Crystal; Symmetry; Theory; Result
Ni2PdPt; Cmmm, no. 65; DFT (PBEsol); "density 13.69 g/cm3; average nearest-neighbor distance 2.596 angstrom; unit cell dimension a 5.344 angstrom; unit-cell edge length b 7.127 angstrom; lattice parameter c 2.668 angstrom; avg. NN distance at the Pd site (12 neighbors) 2.621 angstrom"
O6SnSrTi2; Fm-3m, no. 225; r2SCAN meta-GGA; "density 5.500 g/cm3; average nearest-neighbor distance 2.121 angstrom; unit cell dimension a 7.834 angstrom; avg. NN distance at the Sn site (12 neighbors) 2.770 angstrom"
Sn2TeSe; Pmc21; rev-vdW-DF2; "density 6.152 g/cm3; average nearest-neighbor distance 2.841 angstrom; unit cell dimension a 4.335 angstrom; unit-cell edge length b 4.622 angstrom; lattice parameter c 11.96 angstrom; avg. NN distance at the Sn site (3 neighbors) 2.914 angstrom"
I3NaPb; Pm-3m, no. 221; r2SCAN meta-GGA; "density 4.026 g/cm3; average nearest-neighbor distance 3.420 angstrom; unit cell dimension a 6.316 angstrom; avg. NN distance at the Na site (12 neighbors) 4.466 angstrom"